With ωB97X-D3(BJ), we obtain for gaseous MoMe(CO)3 (name: tricarbonyl(methyl)molybdenum) a shortest center-to-ligand Mo-C distance of 1.963 Å, a longest Mo(center)–C(ligand) distance of 2.129 Å, a narrowest C–Mo–C angle of 91 ° and a largest C–Mo–C bond angle of 124 °.

Calculations on the electron-attachment-induced cleavage of vapor-phase RhOBr2 into neutral RhOBr and the atomic bromine anion with ωB97M-V//ωB97X-D3(BJ) (remark: not checked against measurements) yield a 0 K thermochemical threshold energy of -1.11 eV.

With PBEsol, we obtain for a V_O defect in the TiN(001)–a-Ta2O5–TiN(001) sandwich (2.1 Å from the electrode's outer plane at interface 2, at a site bonded to 2 Ta + 1 Ti, 8.6×10¹³ per cm²) (remark: one site in one model; not checked against measurements) a defect formation energy for electrons exchanged with the electrode Fermi level, with respect to O2 molecules of 5.87 eV, a ΔE for O scavenging from this site into an inner N site of the electrode, displaced N towards or into the interface (negative if favourable) of 6.30 eV, a reaction energy for O scavenging from this site by an existing N vacancy in the electrode (negative = exothermic) of 1.50 eV and a reaction energy for moving this site's oxygen atom to the nearer interface (negative = exothermic) of 3.19 eV.

With r2SCAN, we obtain for C substituting for Al (CAl) in zinc-blende AlP (space group F-43m, no. 216) a no. of unpaired e⁻ (charge +1) of 0.0 and a no. of unpaired e⁻ (charge 0) of 1.

With r2SCAN, we obtain for zb-AlN:Mg,Ti with Mg on 12.5% and Ti on 12.5% of cation sites (stress-free, one quasi-random Al36Mg6Ti6N48 cell) (remark: not checked against measurements) a lattice constant a of 4.438 Å.

Calculations on CH2OH on Ru(10-15) precovered with 1.8 ethylbenzene molecules per nm² (1.69 nm² cell, PhEt: ethylbenzene) with RPBE//rev-vdW-DF2 (remark: the same calculation in rev-vdW-DF2 missed its lab check on clean surfaces; the clean surface's cell may differ in width) yield a weakening of adsorption relative to the clean surface (positive if weaker) of 0.32 eV.

With RPBE on rescaled r²SCAN geometries, we obtain for a suspended (111)-oriented film, 0.73 nm in thickness, of Mo (space group Im-3m, no. 229) (8 atomic layers, with 5.8 N atoms/nm² adsorbed in an ordered layer on the top face) (remark: this method missed its lab check on elements' work functions) a WF (avg. of top and bottom faces) of 3.87 eV.

Calculations on gaseous FeCp (name: (cyclopentadienyl)iron) with ωB97M-V//ωB97X-D3(BJ) (remark: not checked against measurements; a ground state's spin is unsure) yield a vertical EA of 0.75 eV and an EA_ad of 0.87 eV.

Calculations on an O atom (bonded to 4 In at 2.18 to 2.30 Å) in amorphous InZnO_x (In/Zn = 2/1) (defect-free, quenched sample 1) with r2SCAN (remark: such values missed their lab check; a learned potential made the glass) yield a ¹⁷O QCC (C_Q) of -1.83 MHz and a quadrupolar asymmetry of 0.06.

Calculations on the aqueous half-reaction [RuO2F3(H2O)]⁻ + 2 H⁺ + 2 e⁻ ⇌ [RuF3(OH)2(H2O)]⁻ with PBE0-D3(BJ)/SMD//B3LYP-D4 with no outer waters (remark: the same calculation in ωB97M-V/SMD missed its lab check; the method's mean absolute error on like measurements is 0.38 V) yield a standard electrode potential vs SHE of 1.24 V.

With r²SCAN+rVV10, we obtain for a C atom (in C9H24N3Zr; bonded to 2 H, N and C; C-N 1.45 Å, C-C 1.53 Å; one of 2 alike) of reacted Zr(NEtMe)4 (split into C9H24N3Zr (on O and Si) and C3H8N (on Si)) on dried amorphous SiO2, with strained, exposed Si and 1.4 free OH per nm² (coverage 0.69 per nm²) (remark: one small patch, and a learned potential made the glass; the surface is metastable, as it has a lower form; other products may be lower) a shortest C–H bond length of 1.10 Å, a longest C-H bond distance of 1.11 Å and a vertical offset Δz from the highest non-H atom of the pre-adsorption surface of 3.3 Å.

With harmonic transition-state theory on rev-vdW-DF2, we obtain for CH2C(CH)OH* → CH2COH* + CH* on Ir(111) (remark: this method missed its lab check on barriers) a log10 of the forward rate constant in s⁻¹ at 200 °C of 7.5, a log10 of the forward rate constant in s⁻¹ at 300 °C of 8.4, a log10 of the forward rate constant in s⁻¹ at 400 °C of 9.1 and a log₁₀(k_−1/s⁻¹), reverse step, per site with θ = 1 for each reacting adsorbate, T = 300 °C of 3.6.

With r²SCAN with half a core hole, we obtain for an O atom (neighbours Zn at 1.99 Å (which has 4 O), In at 2.06 Å (4 O), In at 2.18 Å (5 O), In at 2.44 Å (5 O); 2.7 Å from the defect) at an O vacancy (charge 0; the missing O was bonded to 2 In and 1 Zn; nearest metals Zn at 1.6 Å, In at 1.9 Å, In at 2.3 Å, Zn at 2.7 Å and Zn at 3.1 Å) in amorphous InZnO_x (In/Zn = 1/3) (1 eV broadening, energy scale calibrated to ZnO's measured peak) (remark: not checked against measurements; a learned potential made the glass; it may ionize in a larger cell) an absolute height of the 1st of 2 peaks in the oxygen K-edge absorption spectrum of 0.65 Mb and an O K-edge absorption cross section at the 2nd of 2 peaks of 1.22 Mb.

Calculations on Mn at the Σ19 (331)[1-10] symmetric tilt grain boundary in fcc Cu (one solute atom per 1.11 nm²) with r2SCAN (remark: this method missed its lab check) yield a solute binding energy at the most stable site relative to a substitutional site in bulk Cu, negative if bound of -0.22 eV.

With PBEsol (partly with r²SCAN force constants) + T-matrix and Boltzmann transport, we obtain for Al on Ge's site in rutile GeO2 (space group P42/mnm) (charge -1, no free-carrier scattering, 1e20 defects/cm³) (remark: the same calculation in r2SCAN missed its lab check on dopants that give free carriers) a mean rate of pure mass-difference scattering of phonons by defects at 1.5 THz of 0.072 ns⁻¹, a mean rate of pure mass-difference scattering of phonons by defects at 2 THz of 0.22 ns⁻¹, a mean rate of pure mass-difference scattering of phonons by defects at 3 THz of 1.2 ns⁻¹, a mean rate of pure mass-difference scattering of phonons by defects at 4 THz of 4.9 ns⁻¹, a mean rate of pure mass-difference scattering of phonons by defects at 6 THz of 29 ns⁻¹ and a mean rate of pure mass-difference scattering of phonons by defects at 8 THz of 37 ns⁻¹.

With PBEsol on rescaled r²SCAN geometries, we obtain for an excess carbon atom in a-TaN (in one cell, at the highest saddle of the easiest endless path, with nearby atoms N 1.87, Ta 2.04, Ta 2.05, Ta 2.20 Å away, without zero-point energy) (remark: not checked against measurements; a most stable site has a host atom moved to another place, and a lower one may have been missed; for H in metallic glasses such barriers are mostly above the measured ones; a learned potential made the glass) an E_a,diff of 3.85 eV.